Simulation summary

tetragonal CaY4 (I4/m, no. 87) / r2SCAN meta-GGA / DOS near E_F (about ±0.2 eV) 1.848 states/eV per atom / polarization-averaged intraband plasma energy 2.900 eV / unscreened plasma energy in the basal plane 2.644 eV / bare c-axis plasma frequency ω_p,c 3.353 eV / orientation-averaged ρλ product 14.72 10⁻¹⁶ Ω m² / product of resistivity and electron mean free path in the ab plane 17.20 10⁻¹⁶ Ω m²
monoclinic Mg2AgZn2Hg (C2/m, no. 12), +2.25% biaxial strain parallel to (001), zero out-of-plane strain / DFT (PBEsol) (remark: without LO-TO splitting) / maximum zone-center phonon frequency (no LO-TO splitting) 232 cm-1
CaRu2P2 (I4/mmm), on the lattice of YbRu2P2 / DFT (PBEsol) / minimum optical phonon frequency ω_min at the Γ point (imaginary modes negative) 171.0 cm-1
orthorhombic ordered In1.5Al0.5PN (Pmm2, no. 25) / r2SCAN meta-GGA (remark: without LO-TO splitting) / maximum zone-center phonon frequency (no LO-TO splitting) 511 cm-1
tetragonal SrNiZnAl2 (I4mm, no. 107) / PET-OMat-S (machine-learned potential) / elastic modulus C44 40.28 GPa / Poisson's ratio (Hill) 0.293 / v_L (polycrystal) 4.731 km s⁻¹ / S-wave velocity of the polycrystalline material 2.559 km s⁻¹ / Debye temperature from elastic constants 316.1 K
monoclinic InSbV2O8 (P2, no. 3) / DFT (PBEsol) / Debye temperature from elastic constants 235.2 K
In6P4SbAs (Cm), -1.5% biaxial strain in the (010) plane / SevenNet-0 (machine-learned potential) / total energy per atom referenced to zero strain 3.117 meV/atom / direction-averaged in-plane stress σ_ip (positive for tension) -1.179 GPa
orthorhombic Mg2ThS4 (Cmmm, no. 65) / DFT (PBEsol) (remark: doubtful) / effective mass of electrons 0.29 m_0
tetragonal ordered In0.2Ga0.8As (I-4m2, no. 119) / r2SCAN meta-GGA / m_h* (harmonic average over directions) 0.099 m_0
trigonal LaYCN2O2 (P3m1, no. 156), pressure: 20 GPa / evGW0@PBEsol / calculated energy band gap 5.45 eV
tetragonal AcSeBr (P4/nmm, no. 129) / r2SCAN meta-GGA / mean atomic volume 34.5 Å³ per atom
tetragonal CaZr2Ag2 (I4/mmm, no. 139), at the lattice parameters of CaZr2Pt2 / r2SCAN meta-GGA / average nearest-neighbor distance 2.777 Å / mean Ag-site bond distance (CN = 5) 2.679 Å